Substitutional Br on the S site (next to 1 Ag and 3 Ni) in Ni₆AgS₈ in R3̄ (1 in every 16 substituted) was studied in SOGGA, where its density of electronic states g(E) within roughly 0.4 eV on either side of the Fermi level equals 0.610 states/eV per atom. TaW₄Ge₂Si₈ in I4/mmm was studied in AM05, where its density of electronic states g(E) within roughly 0.4 eV on either side of the Fermi level equals 0.189 states/eV per atom. Hf2VSe6 in R-3 was studied in MS-B86bl (remark: doubtful: the cells may be in different spin or electronic states, so their differences needn't come from the stated change), where its density of electronic states g(E) within roughly 0.4 eV on either side of the Fermi level equals 0.341 states/eV per atom, its electron spin polarization in an energy window around EF equals 64.86 % and its maximum atom-resolved spin moment equals 1.468 μB. Within SCAN+rVV10, substitutional W on the vanadium site in Hf₂Nb₂VC₅ in R3m (1 in every 4 substituted) is found to have a density of electronic states g(E) within roughly 0.4 eV on either side of the Fermi level of 0.291 states/eV per atom. Within r2SCAN, a neutral Au vacancy in TiAuZnGa in Pmmm (32-atom supercell) is found to have a density of electronic states g(E) within roughly 0.4 eV on either side of the Fermi level of 0.600 states/eV per atom. Nb₆PtAg in Pm3̄ was studied in SG4, where its density of electronic states g(E) within roughly 0.4 eV on either side of the Fermi level equals 1.050 states/eV per atom. Within r2SCAN+SOC, neutral interstitial H in In₄NP₂As in Pmm2 (32-atom supercell) is found to have a density of electronic states g(E) within roughly 0.4 eV on either side of the Fermi level of 0.117 states/eV per atom. Within HISS, Rh₄SiP in R3̄m is found to have a density of electronic states g(E) within roughly 0.4 eV on either side of the Fermi level of 0.326 states/eV per atom.